Q: What does RPBE give for a regular Al-O bond near the interface of Al2O3 on GaN(0001) (1.6 Å into the amorphous Al2O3 from interface 1, the Ga face, (0001), of GaN against Al2O3, total charge 0, reaction: among the atoms of Al-O + H2, a step that breaks Ga-O, O-Al and H-H and forms Ga-H and O-H) (remark: one path at one site in one model; a more direct path may be much lower; not checked against measurements)?
A: The apparent reaction barrier measured from the isolated neutral site and gaseous H2 is 2.23 eV.

Q: What does HISS give for a regular Al-O bond near the interface of amorphous Al2O3 on β-Ga2O3(-201) (1.7 Å into the amorphous Al2O3 from interface 1, total charge 0, reaction: among the atoms of Al-O + H2, a step that breaks Al-O and forms Al-H) (remark: one path at one site in one model; a more direct path may be much lower; an end point may not be fully relaxed; not checked against measurements)?
A: The apparent reaction barrier measured from the isolated neutral site and gaseous H2 is 2.59 eV.

Q: What does r2SCAN+rVV10 give for ordinary Al–O bond in the vicinity of the interface of amorphous Al2O3 on amorphous InGaZnO4 (0.8 Å into the amorphous Al2O3 from interface 2, total charge 0, reaction: Al-O + H2 → Al-H + H-O) (remark: one path at one site in one model; a doubtful saddle; no saddle lies above both ends; not checked against measurements)?
A: The apparent reaction barrier measured from the isolated neutral site and gaseous H2 is 1.13 eV.

Task: estimate the HISS result for an O vacancy near the interface of a-Al2O3 on In2O3(001) in the bixbyite (Ia-3) structure (7.3 Å into the bixbyite In2O3 from interface 1, total charge 0, reaction: the O vacancy + H2 → 2 H on its cations) (remark: one path at one site in one model; an end point may not be fully relaxed; may include a change elsewhere in the stack; not checked against measurements).
Answer: apparent reaction barrier measured from the isolated neutral site and gaseous H2 1.89 eV and relative energy of the final state (zero: separated neutral site and H2 gas molecule) 0.18 eV

Task: estimate the HISS result for a regular Hf-O bond near the interface of HfO2 on Si(001) (1.7 Å into the amorphous HfO2 from interface 1, the upper (001) face of Si against HfO2, total charge 0, reaction: among the atoms of Hf-O + H2, a step that breaks Si-O and H-H and forms Si-H, O-Hf and O-H) (remark: one path at one site in one model; a more direct path may be much lower; an end point may not be fully relaxed; more than one step, with one saddle converged; not checked against measurements).
Answer: apparent reaction barrier measured from the isolated neutral site and gaseous H2 2.73 eV

Q: What does DFT-r2SCAN give for an O vacancy near the SiO2/Si0.5Ge0.5(001) interface, with Si0.5Ge0.5 strained to Si (0.9 Å into the Si0.5Ge0.5 from interface 1, total charge 0, reaction: Si-Si + H2 → Si-H + H-Si) (remark: one path at one site in one model; not checked against measurements)?
A: The apparent reaction barrier measured from the isolated neutral site and gaseous H2 is 1.58 eV and the relative energy of the final state (zero: separated neutral site and H2 gas molecule) is -0.47 eV.

Q: What does DFT-HSE06 give for a defect-free Si-O bonding site near the interface of an a-SiO2 film on a-InGaZnO4 (model 2) (0.8 Å into the amorphous SiO2 from interface 2, total charge 0, reaction: Si-O + H2 → Si-H + H-O) (remark: one path at one site in one model; an end point may not be fully relaxed; more than one step, with one saddle converged; not checked against measurements)?
A: The apparent reaction barrier measured from the isolated neutral site and gaseous H2 is 1.83 eV.

Task: estimate the r2SCAN+rVV10 result for an O vacancy near the interface of amorphous HfO2 on amorphous InGaZnO4 (1.5 Å into the amorphous HfO2 from interface 2, total charge 0, reaction: the O vacancy + H2 → 2 H on its cations) (remark: one path at one site in one model; not checked against measurements).
Answer: apparent reaction barrier measured from the isolated neutral site and gaseous H2 1.05 eV and relative energy of the final state (zero: separated neutral site and H2 gas molecule) 0.03 eV